Simulation summary

Be₃ZnCd₂Se₃Te₃ in P31m / DFT-HSE06 / theoretical band gap 2.33 eV
Pb₂CdSeTe₂(010) surface in Imm2, 6.2 Å film / PET-OMat-S (machine-learned potential) / surface energy 0.06 J/m²
FePt₂, (10-10)-oriented film, about 13 Å thick, with Ru for the outermost Fe / DFT-r2SCAN / net moment 1.17 μB per atom
Cu₂RuPtZn in C2 / DFT-PBEsol / density of states within about 0.4 eV of the Fermi level 0.866 states/eV per atom / shear modulus (Hill average) 61.36 GPa / Young's modulus (Hill average) 167.5 GPa / highest zone-centre vibration of the computed cell 241.2 cm⁻¹ / energy of mixing from Cu3PtZn and Ru3PtZn in the C2/c structure 136.0 meV/atom / Poisson's ratio (Hill average) 0.365